{"compound": "Ag1 Pd4 Sn1", "space_group": "C2/m", "system": "(1 0 0) facet, 12.6 Å thick film", "method": "r2SCAN", "mean distance to the nearest neighbour [Å]": 2.757, "distance between the film's outermost nuclei [Å]": 11.13, "shortest distance between two atoms [Å]": 2.728}
{"compound": "Al1 Cr1", "space_group": "Imma", "system": "(1 1 0) facet, 6.1 Å thick film", "method": "PBEsol", "remark": "doubtful", "mean distance to the nearest neighbour [Å]": 2.379, "distance between the film's outermost nuclei [Å]": 4.969, "shortest distance between two atoms [Å]": 2.161}
{"compound": "Sc2Pd2Ga", "space_group": "Immm", "system": "(100) surface, 8.5 Å film", "method": "r2SCAN", "mean distance to the nearest neighbour [Å]": 2.619, "distance between the film's outermost nuclei [Å]": 6.622, "shortest distance between two atoms [Å]": 2.528}
{"compound": "Co3Ag", "space_group": "P-6m2", "system": "(11-20) surface, 7.7 Å film", "method": "PBEsol", "mean distance to the nearest neighbour [Å]": 2.395, "distance between the film's outermost nuclei [Å]": 7.201, "shortest distance between two atoms [Å]": 2.297}